Computed values

r2SCAN+rVV10 predicts that orthorhombic KrF2 (krypton(II) fluoride) (P2_12_12_1) has a net magnetization of 0.00 μB/atom.

DFT (r2SCAN) gives orthorhombic BaLaNb2O7 (Imma) a theoretical band gap of 0.00 eV.

r2SCAN+rVV10 gives rhombohedral AlGeSe (R-3m) a theoretical density of 4.09 g/cm^3 and an E_hull (compound itself excluded from the hull) of 13 meV atom⁻¹.

DFT (r2SCAN) gives monoclinic Mn3BeB16 (P2/m) (remark: the magnetic order is undecided) a net magnetization of 0.00 μB/atom.

DFT (r2SCAN) predicts that orthorhombic Li7SbTe2 (Imm2) has an enthalpy of formation of -0.99 eV/atom.

DFT (r2SCAN) predicts that rhombohedral Mg3Mn2N4 (R-3m) (remark: the magnetic order is undecided) has a maximum local magnetic moment of 2.58 μB, a magnetization of 0.73 T, a magnitude of the spin polarisation of the Fermi-level density of states of 71 % and a magnetic energy difference ΔE = E_other − EFM (lowest-energy other order) of 0.0 meV per magnetic atom.

DFT (r2SCAN) predicts that the (10-1) facet of monoclinic ThC (thorium(IV) carbide) (C2/m) has a WF of 2.89 eV.

hybrid DFT (HSE06) gives LaCoO3 (C2/c) a maximum local magnetic moment of 3.02 μB and a magnetization of 0.41 T. Experiment gives LaCoO3 (phase not stated) a saturation moment per atom of 0.14 μB (film, 10 K, epitaxially strained on LSAT(111)).

r2SCAN+rVV10 gives monoclinic MgMn2Rh2P4 (P2_1/m) an atomic volume of 14.8 A^3/atom.

r2SCAN+rVV10 predicts that Ni2SiTe4 (R-3m) has a net magnetization of 0.00 μB/atom.

DFT (r2SCAN) gives tetragonal Sr3SnO4 (P4/mmm) a theoretical density of 5.44 g/cm^3, an E_hull (compound itself excluded from the hull) of 205 meV atom⁻¹ and a cohesive energy of 4.94 eV/atom.

AMSET (on r2SCAN's bands) predicts that monoclinic ordered Mg0.5Cd0.5GeAsP (C2) (light: sun, lifetime: 1, gap: HSE06, bands: semilocal) has an electron mobility in the cell of 1838.8 cm² V⁻¹ s⁻¹ and a hole mobility in the cell of 241.6 cm² V⁻¹ s⁻¹.

r2SCAN+rVV10 gives the (102) facet of tetragonal HgBeTe2 (I-42d) a surface energy per unit area of 0.39 J/m2.

DFT (r2SCAN) predicts that tetragonal U2Co2Al (P4/mbm) has a net magnetization of 0.62 μB/atom.

r2SCAN+U gives the (110) facet of tetragonal NiIrSbO6 (P4_2nm) an ionization potential (IP) of 6.68 eV.

r2SCAN+U predicts that monoclinic Na2FeRuO6 (P2_1/c) has an enthalpy of formation of -1.41 eV/atom.